{"compound": "TiLiKRbOF5", "space_group": "Imm2", "method": "PBEsol", "average volume per atom [Å³/atom]": 13.4}
{"compound": "NiGaO3", "space_group": "P63/mmc", "system": "-1% biaxial strain in the (11-20) plane", "method": "PBEsol", "average volume per atom [Å³/atom]": 9.8}
{"compound": "Cu3TiS4", "space_group": "P-43m", "method": "optB88-vdW", "average volume per atom [Å³/atom]": 20.5}
{"compound": "GaZnZr4", "space_group": "I422", "method": "PBEsol", "average volume per atom [Å³/atom]": 19.5}
{"compound": "Mo5W2Al", "space_group": "I4/mmm", "method": "mBEEF", "average volume per atom [Å³/atom]": 15.3}
{"compound": "In3GaP3As", "space_group": "Cm", "system": "+1.2% biaxial strain in the (001) plane", "method": "PBEsol", "average volume per atom [Å³/atom]": 25.0}
{"compound": "ZrTi2HfN4", "space_group": "P3m1", "method": "PBEsol", "average volume per atom [Å³/atom]": 10.5}
{"compound": "Y3PdAg2", "space_group": "P4/mmm", "system": "at 1 GPa", "method": "LDA", "average volume per atom [Å³/atom]": 21.2}